crystal & space group & case & functional & remark & result \\
\hline
CoNb₃S₆ & P6₃22, No. 182 & Sn-on-Nb substitution (site 1 of 2), 1 of 12 replaced & r2SCAN & doubtful: a missing or small moment may come from starting with too little spin, or none & energy of substitution 5.17 eV \\
Fe3Ge & Pm-3m & Sc substituting for Fe, 1 in 24 & SOGGA & - & DOS within ~0.4 eV of E_F 0.872 states/eV per atom; near-E_F spin polarization -33.41 %; total magnetic moment per cell 50.96 μ_B; highest spin magnetic moment among all atomic sites 2.354 μ_B \\
MoSi₂ & - & thin (001)-oriented layer, thickness ≈ 8 Å, As substituted for the outermost Si & LDA & - & DOS within ~0.2 eV of E_F 0.714 states/eV per atom \\
Sc₃Hf₂Ti₃N₈ & C2/m, No. 12 & - & r2SCAN & - & mean Hf–neighbor distance (6 nearest neighbors) 2.193 Å; mean Ti–neighbor distance (6 nearest neighbors) 2.195 Å \\
fergusonite LaNbO₄ & C2/c, No. 15 & In-on-Nb substitution, 1 of 4 replaced & PET-OMat-S (machine-learned potential) & doubtful & energy of substitution 8.23 eV \\
TlCuSe & P4/nmm, No. 129 & 2D form, 1 ML & MS0 & doubtful: it includes the strain energy of another functional's geometry & enthalpy of formation -0.15 eV/atom \\
CaHfZrIr2 & I-4m2 & - & PBEsol & - & volume per atom 21.7 Å^3/atom \\
Mg3Zn4S5Se2 & R3m & neutral Mg interstitial, 42-atom cell & HSE06 & - & calculated widest gap in the density of states around E_F 1.810 eV; calculated HOMO-LUMO energy gap ΔE_HL 1.810 eV \\